Simulation summary

formula  theory  remark  result
tetragonal MoSi2(001)/rhombohedral CuAlO2(01-12) interface  r2SCAN+rVV10  this method failed a lab check: work of separation  interface separation energy 1.27 J/m²
MgBr2/HfSe2 bilayer  HSE06 with r2SCAN's spin-orbit shift  -  theoretical bandgap of HfSe2 1.13 eV; theoretical bandgap of MgBr2 5.90 eV
Cu(001) on ZnO(10−10) (wurtzite structure)  r2SCAN+rVV10  this method failed a lab check: a work of adhesion's change between two substrates  work of interfacial separation per unit area 1.72 J/m²; min(W_sep, 2γ_metal) 1.72 J/m²; contact angle θ 98.6 deg
P63/mmc Cd(0001) on C2/m Ni3Sn4(100)  r2SCAN+rVV10  -  shortest distance across the interface 2.57 Å
fcc Au(100)/cubic BaSnO3(100) interface  r2SCAN+rVV10  -  shortest distance across the interface 2.60 Å; interfacial dipole 0.261 eV
P63/mmc PtSb(10-11) on Fm-3m TiC(100)  r2SCAN+rVV10  -  interface separation energy 2.00 J/m²; shortest distance across the interface 2.01 Å; junction contact potential 0.366 eV
hexagonal C(0001)/cubic SnF3(100) interface  r2SCAN+rVV10  this method failed a lab check: work of separation  interface separation energy 0.174 J/m²
tetragonal Cu2CdSiTe4(001)/cubic CaS(100) interface  r2SCAN+rVV10  -  interface separation energy 0.488 J/m²; shortest distance across the interface 2.26 Å; interfacial dipole 1.02 eV
tetragonal Hf3Ge(110)/fergusonite NdNbO4(010) interface  r2SCAN+rVV10  -  shortest distance across the interface 2.10 Å; interfacial dipole -0.148 eV
Au(001) on Li3PO4(010) (lithiophosphate structure)  r2SCAN+rVV10  this method failed a lab check: a work of adhesion's change between two substrates  work of interfacial separation per unit area 0.580 J/m²; min(W_sep, 2γ_metal) 0.583 J/m²; contact angle θ 126 deg
hexagonal Ti5Si3(10-10)/monoclinic As2Te3(001) interface  r2SCAN+rVV10  -  shortest distance across the interface 2.35 Å; interfacial dipole -0.433 eV
tetragonal PtS(110)/monoclinic BiVO4(110), coincidence cell 3  r2SCAN+rVV10 with HSE06 band edges  -  hole barrier from PtS into BiVO4 2.12 eV; electron barrier from BiVO4 into PtS 0.552 eV
cubic YPt3(100)/tetragonal Bi2O2Se(101) interface  r2SCAN+rVV10  this method failed a lab check: work of separation  interface separation energy 1.84 J/m²
Au(111) on YF3(001) (β-YF3 structure)  r2SCAN+rVV10  -  metal–substrate distance 2.46 Å
Fm-3m ThO2(110) on I4/mmm Ba2ZnN2(001), fit 3  r2SCAN+rVV10  -  interface separation energy 1.02 J/m²; shortest distance across the interface 2.35 Å; interfacial dipole 1.80 eV
bcc Li(110)/tetragonal Ti2N(111) interface, coincidence cell 4  r2SCAN+rVV10  -  interface separation energy 2.05 J/m²; shortest distance across the interface 1.99 Å; junction contact potential -0.826 eV
Pt(001) on TiO2-ended SrTiO3(001) (cubic perovskite structure)  r2SCAN+rVV10  this method failed a lab check: a work of adhesion's change between two substrates  work of interfacial separation per unit area 1.53 J/m²; min(W_sep, 2γ_metal) 1.53 J/m²; contact angle θ 113 deg
TiTl on amorphous HfO2  r2SCAN  a learned potential made the glass  metal work function after separation from the dielectric 3.60 eV; work of separation W_sep without relaxation 1.25 J/m²
cubic HfN(100)/monoclinic HfZrO4(001) [ferroelectric hafnia (100)] contact  r2SCAN+rVV10 with HSE06 band edges  this method failed a lab check: a barrier's change between two metals on one substrate  barrier height ΦBn 1.03 eV; barrier height ΦBp 4.69 eV
hexagonal SrAgP(0001)/hexagonal BN(0001)  r2SCAN+rVV10 with HSE06 band edges  -  hole barrier from SrAgP into BN 5.22 eV; electron barrier from BN into SrAgP 0.651 eV
Pd2Ge on SiGe(110)  r2SCAN  -  interfacial energy per unit area (γ_int) 0.947 J/m²
Immm Rb2PtS2(001) on P-3m1 La2O3(01-11), fit 3  r2SCAN+rVV10  -  interface separation energy 0.354 J/m²; shortest distance across the interface 2.62 Å; interfacial dipole -1.02 eV
WAg2S4 bilayer  r2SCAN+rVV10  this method failed a lab check: work of separation  separation work 0.221 J/m²
hexagonal Ti2GaC(0001)/fcc Au(111) interface  r2SCAN+rVV10  -  interface separation energy 4.27 J/m²; shortest distance across the interface 2.65 Å; junction contact potential -0.416 eV
monolayer ZrS3 on Al(100)  r2SCAN+rVV10 with HSE06 band edges  this method failed a lab check: a barrier's change between two contacts, against spectra  barrier height ΦBn 0.123 eV; barrier height ΦBp 1.90 eV
tetragonal Si3Ge(210) [diamond structure (310)]/orthorhombic Sr2Sn(001) interface  r2SCAN+rVV10  -  interface separation energy 1.82 J/m²; shortest distance across the interface 2.77 Å; interfacial dipole 2.38 eV
body-centered tetragonal In(101)/L21 Co2FeAl(100) interface  r2SCAN+rVV10  -  interface separation energy 2.88 J/m²; shortest distance across the interface 2.59 Å; junction contact potential -0.180 eV
cubic AlAs(111)B/rhombohedral Al2O3(0001), coincidence cell 2  r2SCAN+rVV10 with HSE06 band edges  -  hole barrier from AlAs into Al2O3 2.94 eV; electron barrier from Al2O3 into AlAs -3.28 eV
cubic SrF2(110)/cubic AlAs(110)  r2SCAN+rVV10 with HSE06 band edges  -  hole barrier from SrF2 into AlAs -6.16 eV; electron barrier from AlAs into SrF2 0.927 eV
Sr3Au on a-ZrO2  r2SCAN with HSE06 band edges  a learned potential made the glass; doubtful  barrier height ΦBp 4.42 eV
P-3m1 MgAl2C2(0001) on P42/mnm TiO2(110)  r2SCAN+rVV10  -  interface separation energy 1.14 J/m²; shortest distance across the interface 1.87 Å; interfacial dipole -1.04 eV
Sb on CdZnTe2(110)  r2SCAN  -  interfacial energy per unit area (γ_int) 0.590 J/m²